amorphous In-Ga-Zn-O (In:Ga:Zn = 5:1:6), Zn atom (with a share of the trapped electrons; neighbours O at 1.93, 2.03 and 2.08 Å; nearest metal In at 2.59 Å; 4.19 Å from the defect) at interstitial H (charge -1; as a hydroxyl; nearest metals In at 2.6 Å, Zn at 2.6 Å, In at 2.7 Å, Zn at 2.7 Å and In at 2.8 Å) | HSE06 ΔSCF on r2SCAN geometries (remark: not checked against measurements; a learned potential made the glass; the structure isn't a minimum in HSE06; it may ionize in a larger cell; metals trap two of the electrons, and in HSE06 such forms are almost never as stable as charge +1; without the cell's charged background, about 0.2 eV higher per unit of positive charge) | ΔE$_{B}$(Zn 2p) with respect to the pristine-film Zn average 0.08 eV
wurtzite ZnO (space group P63mc), As on Zn's site, charge +2, spin 1/2, about C3v symmetry, nucleus: Zn with 4 O at 1.96 to 1.99 Å, 5.63 Å from the atom with the most spin, mean of 3 alike | PBEsol on HSE06 geometries (remark: this charge is never the stable one) | spin-up minus spin-down electron count in the atom's Voronoi cell 0.001 electrons
gas-phase reaction [BEt3]2 → 2 BEt3 | PBE0-D3(BJ) (remark: not checked against measurements; the dimer is a loose pair) | 298 K dissociation enthalpy 18.7 kJ mol⁻¹ | ΔS$_{rxn}$ at 298 K and 1 bar 155 J/(mol K)
the reaction MoH2Cp2* + H* → MoH2(Cp)* + CpH* on Mo(110) | harmonic transition-state theory on optB88-vdW//rev-vdW-DF2 (remark: the same calculation in rev-vdW-DF2 missed its lab check on barriers; the saddle is only one stage's, and another may be higher; DFT didn't follow the whole path) | log₁₀(k_−1/s⁻¹), reverse step, per site with θ = 1 for each reacting adsorbate, T = 300 °C 1.7
cyclo[CH$_{2}$CH$_{2}$CH$_{2}$CH$_{2}$CHCH] adsorbed on the Si-terminated (112) surface of tetragonal MoSi$_{2}$ | detailed balance with unit sticking on rev-vdW-DF2 (remark: this method missed its lab check on binding energies) | log10 of the rate constant for desorption in s⁻¹ at 200 °C 5.1 | log10 of the rate constant for desorption in s⁻¹ at 300 °C 7.3 | log10 of the rate constant for desorption in s⁻¹ at 400 °C 8.8
one Mn atom on free-standing monolayer 1T-HfSe2 with one Se vacancy in the upper face, where it lands from below | r2SCAN+rVV10 (remark: the spin state depends on the k-mesh) | Hirshfeld magnetic moment of Mn 3.27 μ_B | N↑ − N↓ 1 μ_B
amorphous InGaZnO4 (cooled at 3 K/ps), In atom (with a share of the trapped electrons; neighbours O at 2.09, 2.18, 2.24 and 2.26 Å; nearest metal Zn at 2.82 Å; 4.88 Å from the defect) at interstitial H (charge -1; as a hydroxyl; nearest metals Ga at 2.4 Å, Ga at 2.5 Å, Zn at 2.5 Å, Ga at 2.8 Å and In at 2.8 Å) | LAK on r2SCAN geometries (remark: such values missed their lab check, which had only other elements; a learned potential made the glass; the structure isn't a minimum in HSE06; metals trap two of the electrons, and in HSE06 such forms are almost never as stable as charge +1; includes a lasting rearrangement of the glass) | ¹¹⁵In nuclear quadrupole coupling constant (C_Q) 147 MHz | η$_{Q}$ 0.81
clean β-Si$_{3}$N$_{4}$(0001) surface, surface N atom (bonded to H and 2 Si; 0.3 Å below the adsorbate-free surface's top heavy atom) beside reacted HF (split into F (on Si) and H (on N)), coverage 0.67 per nm² | r2SCAN+rVV10 (remark: the surface is metastable, as it has a lower form; other products may be lower) | bond length d(N-H) 1.01 Å | length of the shortest nitrogen–silicon bond 1.70 Å | largest bond length d(N–Si) 1.72 Å
slab model of the monoclinic Hf$_{0.5}$Zr$_{0.5}$O$_{2}$ (111) surface (P21/c, free-standing, 5 cation layers), Hf and Zr in alternate planes, with 1 HCl taken up on each face per 49 Å² cell | r2SCAN+rVV10 (remark: not checked against measurements; sensitive to the arrangement of H) | mean bond length of Cl bound to 1 cation (at the face with the higher vacuum level) 2.50 Å | mean Bader charge of Cl bound to 1 cation (at the face with the higher vacuum level) -0.68 e | average bond length d$_{avg}$ of O coordinated to 2 metal atoms at the surface with higher E$_{vac}$ 2.01 Å | average Bader charge of O bonded to 2 cations at the surface with the higher vacuum level -1.28 e | average bond length d$_{avg}$ of O coordinated to 3 metal atoms at the surface with higher E$_{vac}$ 2.13 Å | average Bader charge of O bonded to 3 cations at the surface with the higher vacuum level -1.32 e
WSi$_{2}$ (space group I4/mmm, no. 139), C11b structure, under a constant hydrostatic tension of 2 GPa, in shear on (110) along [1-11], other stresses relaxed, stress and strain counted from the hydrostatic state | DFT-r2SCAN | true shear stress at a shear strain of 21% 29.3 GPa | true shear stress at a shear strain of 24.5% 29.9 GPa | true shear stress at a shear strain of 28% 29.0 GPa
ZrSi (space group Cmcm, no. 63), zirconium-on-silicon-site plus silicon monovacancy pair | RPBE (remark: the same calculation in r2SCAN missed its lab check on diffusion in compounds) | migration barrier along the a axis 3.74 eV | diffusion activation energy Q along the a axis, defect formation plus migration, stoichiometric composition at 300 °C 9.13 eV | E$_{m}$ along c 2.43 eV | c-axis diffusion activation energy Q, E$_{f}$ + E$_{m}$, stoichiometric composition at 300 °C 7.83 eV | c-direction migration barrier E$_{m}$ (reference: lowest metastable intermediate on the path) 0.99 eV
Cu(dmap)2 adsorbed on Al-terminated θ-CuAl2(001) precovered with 5.5 CH3 per nm², 1.83 nm² cell, dmap: 1-dimethylamino-2-propoxide | optB88-vdW//rev-vdW-DF2 (remark: the same calculation in rev-vdW-DF2 missed its lab check on clean surfaces; the surface itself rearranges; the layer rearranges into a higher form than its reference, and a lower one may exist; it binds differently on the clean surface) | E$_{ads}$ − E$_{ads}$(clean surface), positive if weaker 0.88 eV
Al$_{2}$O$_{3}$-covered Al$_{0.25}$Ga$_{0.75}$N(0001), O atom (bonded to 3 Al at 1.78 to 1.86 Å; 5.3 Å from the defect's centre; 3.4 Å into the amorphous Al2O3 from the interface at the Ga face (0001) of Al0.25Ga0.75N) at an O vacancy (charge 0; 4.8 Å into the amorphous Al2O3 from the interface at the Ga face (0001) of Al0.25Ga0.75N) in a stack | PBEsol ΔSCF on HSE06 geometries (remark: atoms' shifts narrowly missed their lab check; one small model of the interface; the glass has partly ordered; atoms move off their sites) | O 1s core-level shift with respect to the mean binding energy in the interior of a-Al$_{2}$O$_{3}$ without the defect -0.14 eV | O 1s initial-state shift with respect to the average binding energy in the interior of the amorphous Al$_{2}$O$_{3}$ without the defect -0.15 eV | total minus initial-state O 1s BE shift, both measured from the mean line inside the amorphous Al$_{2}$O$_{3}$ with the defect absent 0.01 eV
Sc,F-codoped monoclinic ZrO$_{2}$ (P21/c) with Sc on 3.12% of cation sites and F on 1.56% of anion sites, stress-free, one quasi-random Zr31ScO63F cell | r2SCAN+rVV10 | average Bader charge per Sc atom 2.14 e | average Bader charge per Zr atom 2.68 e | average Bader charge per O atom -1.34 e | average Bader charge per F atom -0.81 e
O vacancy decorated with 2 F atoms near the amorphous HfO$_{2}$/amorphous SiO$_{2}$ interface, 0.3 Å into the amorphous HfO2 from interface 1 | HISS (remark: one site in one model; a lower structure may be missing; not checked against measurements) | E$_{bind}$(2 F) referenced to free atoms, positive for binding, at E$_{F}$ = E$_{V}$ of a-HfO$_{2}$ 3.52 eV | binding energy against dissociation into 2 free F atoms (positive = bound), at E$_{F}$ = E$_{V}$ + E$_{g}$/2 of amorphous HfO$_{2}$ 9.88 eV
amorphous MoO$_{3}$ surface bearing 4.1 OH groups per square nanometer, a model of the native oxide on Mo metal, reaction O-H* + Hf(OtBu)4 → O-Hf(OtBu)3* + tBuOH (Hf(OtBu)4 = tetrakis(tert-butoxo)hafnium), 1.46 nm² cell, gas at 10 Pa | transition-state theory on optB88-vdW//r2SCAN+rVV10 (remark: r2SCAN+rVV10 missed its lab check on sticking probabilities; a structure isn't fully relaxed; an upper limit; no saddle was found; one patch of a glass that a learned potential made; with estimated vibrations) | log10 of the net rate per site in s⁻¹ at 150 °C, ignoring competing reactions 4.1 | log10 of the net rate per site in s⁻¹ at 250 °C, ignoring competing reactions 4.0 | log10 of the net rate per site in s⁻¹ at 350 °C, ignoring competing reactions 4.0 | log10 of the net rate per site in s⁻¹ at 450 °C, ignoring competing reactions 3.9